DFT results

hybrid DFT (HSE06) gives the (101) surface of Ti4NbGa3 (I4/mcm) (11.2 Å film) (remark: doubtful: it includes the strain energy of another functional's geometry) a surface energy of 2.0 J/m2. WC predicts that the (0001) face of Pt₇Ag₂ (No. 162) (6.9 Å film) (remark: doubtful: it includes the strain energy of another functional's geometry) has a surface energy of 1.6 J/m2. PET-MAD-S 1.6+D3(BJ) (machine-learned potential) gives the (100) face of Cu₂HfS₃ (No. 11) (6.0 Å film) a surface energy of 0.5 J/m2. DFT (PBEsol) predicts that the (112̄0) face of BaHfP₂ (No. 166) (3.9 Å film) has a surface energy of 0.7 J/m2. AM05 gives the (100) face of Na₂HgSnSe₄ (No. 82) (13.5 Å film) (remark: doubtful: it includes the strain energy of another functional's geometry) a surface energy of 0.2 J/m2. HSEsol gives the (100) face of SrCuNiP₂ (No. 119) (6.0 Å film) (remark: doubtful: it includes the strain energy of another functional's geometry) a surface energy of 1.2 J/m2. r²SCAN+SOC predicts that the (112̄0) face of Ta₃TiC₄ (No. 166) (7.8 Å film) (remark: doubtful: it includes the strain energy of another functional's geometry) has a surface energy of 3.6 J/m2. HISS predicts that the (100) surface of IrB (P4/nmm) (4.3 Å film) (remark: doubtful: it includes the strain energy of another functional's geometry) has a surface energy of 2.7 J/m2. DFT (PBEsol) gives the (101) face of SrGaAlSe₄ (No. 125) (12.0 Å film) a surface energy of 0.6 J/m2. DFT-LDA gives the (001) surface of Cr2As (P4/nmm) (18.7 Å film) (remark: doubtful: it includes the strain energy of another functional's geometry) a surface energy of 1.3 J/m2. DFT (PBEsol) gives the (110) face of Ti₂NbRu₃ (No. 123) (8.7 Å film) a surface energy of 2.6 J/m2. MACE-MPA-0 (machine-learned potential) gives the (100) face of TaNi₅ (No. 12) (15.2 Å film) a surface energy of 2.4 J/m2. DFT (PBEsol) predicts that the (112̄0) face of In₂Al₂P₃As (No. 156) (6.1 Å film) has a surface energy of 0.7 J/m2. MACE-MPA-0 (machine-learned potential) gives the (100) face of Zr₂MoN₃ (No. 12) (5.7 Å film) a surface energy of 1.8 J/m2. DFT (PBEsol) predicts that the (110) face of AgBiF₄ (No. 109) (10.8 Å film) has a surface energy of 0.2 J/m2. mBEEF gives the (101̄0) face of Ta₂RuN₃ (No. 189) (8.9 Å film) (remark: doubtful: it includes the strain energy of another functional's geometry) a surface energy of 2.8 J/m2. r²SCAN+rVV10+SOC gives the (010) face of RbInP (No. 12) (4.2 Å film) a surface energy of 0.6 J/m2. MACE-MPA-0 (machine-learned potential) gives the (101) face of V₄SiSb₂ (No. 140) (10.5 Å film) a surface energy of 1.4 J/m2. mBEEF gives the (100) surface of SrMgPd2Ga (I-4m2) (8.4 Å film) (remark: doubtful: it includes the strain energy of another functional's geometry) a surface energy of 0.9 J/m2. vdW-DF-cx gives the (100) face of LaY₂In (No. 119) (4.8 Å film) (remark: doubtful: it includes the strain energy of another functional's geometry) a surface energy of 1.1 J/m2. DFT (PBEsol) predicts that the (010) face of TaCo₆Al₅ (No. 65) (6.1 Å film) has a surface energy of 2.2 J/m2. PET-MAD-S 1.6 (machine-learned potential) gives the (101̄0) face of Fr₃OI (No. 194) (21.1 Å film) a surface energy of 0.1 J/m2. PET-OMat-S+D3(BJ) (machine-learned potential) predicts that the (100) surface of BaSrSi (Pnma) (4.2 Å film) has a surface energy of 0.6 J/m2. PET-OMat-S (machine-learned potential) gives the (110) surface of La5PtZn4 (P4/mmm) (10.5 Å film) a surface energy of 0.6 J/m2. MACE-MPA-0 (machine-learned potential) predicts that the (100) face of ScCo₄Sb₂ (No. 136) (3.6 Å film) has a surface energy of 1.3 J/m2. DFT (r2SCAN) predicts that the (100) face of LuBiO₄ (No. 14) (7.6 Å film) has a surface energy of 1.2 J/m2. DFT (r2SCAN) gives the (110) surface of CoNi3 (P4/mmm) (5.2 Å film) (remark: doubtful: it includes the strain energy of another functional's geometry) a surface energy of 2.5 J/m2. hybrid DFT (HSE06) predicts that the (112̄0) face of Cd₃ZnS₃Te (No. 160) (8.3 Å film) (remark: doubtful: it includes the strain energy of another functional's geometry) has a surface energy of 0.6 J/m2. r²SCAN+rVV10+SOC gives the (110) face of Ga₂AsBi (No. 122) (19.1 Å film) (remark: doubtful: it includes the strain energy of another functional's geometry) a surface energy of 0.7 J/m2. DFT-LDA predicts that the (100) face of ZrSbSe (No. 71) (9.4 Å film) (remark: doubtful: it includes the strain energy of another functional's geometry) has a surface energy of 1.3 J/m2. sX-LDA predicts that the (100) face of Cd₂ZnSeTe₂ (No. 36) (19.8 Å film) (remark: doubtful: it includes the strain energy of another functional's geometry) has a surface energy of 0.3 J/m2. DFT (PBEsol) gives the (110) face of Ti₃Cu₂Ga (No. 123) (7.9 Å film) a surface energy of 1.9 J/m2.